1. Sc<sub>6</sub>In<sub>2</sub>CN [P4/mmm, tetragonal], 1/1 SL: MACE-MPA-0 (machine-learned potential) bulk modulus 97 GPa
2. MnFe<sub>2</sub> [Fmmm, orthorhombic]: DFT (LDA) calculated band-gap energy 0.00 eV
3. ScInTe2 [P-6m2], 2 + 2 superlattice: DFT (r2SCAN) ΔE<sub>f</sub> -0.94 eV atom⁻¹
4. D022 TiAl<sub>3</sub>: DFT (LDA) D(E) averaged from about 0.4 eV below to about 0.4 eV above E<sub>F</sub> 0.464 states/eV per atom
5. MnCdSe2 [P-3m1], 3 + 3 superlattice: TASK (remark: not the ground state) calculated band-gap energy 0.49 eV
6. Ag<sub>2</sub>B [P6<sub>3</sub>/mmc, hexagonal]: TPSS D(E) averaged from about 0.4 eV below to about 0.4 eV above E<sub>F</sub> 0.348 states/eV per atom
7. hcp Y: DFT-PBEsol D(E) averaged from about 0.4 eV below to about 0.4 eV above E<sub>F</sub> 1.663 states/eV per atom
8. SnGeTe<sub>2</sub>, nanosheet: r²SCAN+rVV10 unit cell dimension a 4.121 angstrom, mean NN distance 2.847 angstrom, distance between the outermost atomic planes 5.481 angstrom